First-principles data

| Crystal | Case | Method | Remark | Transition level above valence band of Al0.25Ga0.75N (+1/-1) [eV] | Transition level below conduction band of Al0.25Ga0.75N (+1/-1) [eV] | Transition level above valence band of amorphous SiO2 (+1/-1) [eV] | Transition level below conduction band of amorphous SiO2 (+1/-1) [eV] |
|---|---|---|---|---|---|---|---|
| H_i at the SiO2/Al0.25Ga0.75N interface for both polarities of Al0.25Ga0.75N | z = 2.6 Å into the Al0.25Ga0.75N from interface 2, Al0.25Ga0.75N N face (000-1) against SiO2, coordination 1 N (q = +1) and 3 Al (q = -1) | HSE | one site in one model; its depth differs with its charge; this method missed its lab check | 3.12 | 0.60 | 4.03 | 3.44 |